Computed values

| crystal | case | theory | remark | result |
|---|---|---|---|---|
| a free-standing (100) film of 6 cation layers cut from polar orthorhombic (Pca21) HfO2 | polar axis c, 1×2 cell, bare, doped with 1 Ce for Hf per 51 Å² cell, dopants in the outermost cation layer | PBEsol on r²SCAN+rVV10 geometries | not checked against measurements; includes a lasting rearrangement of the host | solution energy (taking up fluorite CeO2 and giving off monoclinic HfO2) -0.372 eV per Ce; change on doping in the vacuum-level step (face near the dopants minus far face) -0.39 eV |
| substrate-free ZrO2 film 6 cation layers thick, cut parallel to the (-111) plane of the monoclinic P21/c crystal | clean, 1 Ce-for-Zr substitution per surface cell of 44 Å², dopants in the outermost cation layer | r²SCAN+rVV10 | not checked against measurements | solution energy (taking up fluorite CeO2 and giving off monoclinic ZrO2) -0.081 eV per Ce; change on doping in the vacuum-level step (face near the dopants minus far face) -0.38 eV |